Calculated properties

Calculations on gaseous iBu (name: isobutyl radical) with PBE0-D3(BJ)//ωB97X-D3(BJ) (remark: not checked against measurements) yield a vertical ionization potential of 8.32 eV, an IE_ad (rearranged cation structure) of 6.44 eV and a vertical detachment energy of the anion of 0.33 eV. Calculations on gaseous AlClBr2 (name: dibromochloroaluminium) with r²SCAN-D4//ωB97X-D3(BJ) (remark: this method's mean absolute error is over its lab check's limit) yield a vertical ionization potential of 10.43 eV. Calculations on gaseous Mo(C6H6) (name: (benzene)molybdenum) with r²SCAN-D4//ωB97X-D3(BJ) (remark: not checked against measurements) yield a vertical ionization potential of 5.81 eV, an AIE of 5.81 eV, a vertical first electron affinity of 0.52 eV, an adiabatic electron affinity of 0.59 eV and a vertical detachment energy of the anion of 0.56 eV. Calculations on gaseous Mo(O)MeCl (name: chloro(methyl)oxomolybdenum) with PBE0-D3(BJ)//ωB97X-D3(BJ) (remark: not checked against measurements) yield a vertical ionization potential of 9.20 eV, an AIE of 8.38 eV, a vertical first electron affinity of 1.32 eV, an adiabatic electron affinity of 1.41 eV and a vertical detachment energy of the anion of 1.47 eV. Calculations on gaseous SiCl2(py) (name: dichloro(pyridine)silicon) with r²SCAN-D4//ωB97X-D3(BJ) (remark: not checked against measurements) yield a vertical ionization potential of 7.77 eV, an AIE of 6.90 eV, a vertical first electron affinity of 0.84 eV, an adiabatic electron affinity of 1.36 eV and a vertical detachment energy of the anion of 1.66 eV. Calculations on gaseous 2-C4F6 (name: hexafluoro-2-butyne) with CCSD(T)//ωB97X-D3(BJ) yield a vertical ionization potential of 12.81 eV, an AIE of 12.27 eV and an adiabatic electron affinity of 0.87 eV. Calculations on gaseous Se(OH)2 (name: dihydroxoselenium) with r²SCAN-D4//ωB97X-D3(BJ) (remark: not checked against measurements) yield a vertical ionization potential of 9.00 eV, an AIE of 8.62 eV, an adiabatic electron affinity of 0.86 eV and a vertical detachment energy of the anion of 2.47 eV. With B2GP-PLYP-D3(BJ)//ωB97X-D3(BJ), we obtain for gaseous MoO2Cl(NMe2) (name: chloro(dimethylamido)dioxomolybdenum) (remark: not checked against measurements) a vertical ionization potential of 9.58 eV, an AIE of 9.07 eV, a vertical first electron affinity of 0.28 eV, an adiabatic electron affinity of 1.36 eV and a vertical detachment energy of the anion of 2.19 eV.